Within PBE+D3(BJ), Mo4S3Se4Te [Pm] is found to have a shortest distance from Se to its first shell of neighbours of 2.525 Å and a longest distance from Se to its first shell of neighbours of 2.536 Å.